Zr3N2 (space group R-3c) by r²SCAN -> surface energy of the most stable facet and termination in the N-rich limit 1.93 J m-2
ZnHf3N (space group Cmcm) by r²SCAN -> surface energy of the most stable facet and termination in the N-rich limit 1.95 J m-2, WF of the most easily formed facet in its most stable termination at the nitrogen-rich chemical potential limit 3.91 eV
η-Hf3N2 (space group R-3m) by r²SCAN -> surface energy of the most stable facet and termination in the N-rich limit 1.81 J m-2, WF of the most easily formed facet in its most stable termination at the nitrogen-rich chemical potential limit 3.27 eV
ScTi4N6 (space group C2/m), rich: N by r²SCAN -> surface energy of the most stable facet and termination in the N-rich limit 1.03 J m-2, WF of the most easily formed facet in its most stable termination at the nitrogen-rich chemical potential limit 3.27 eV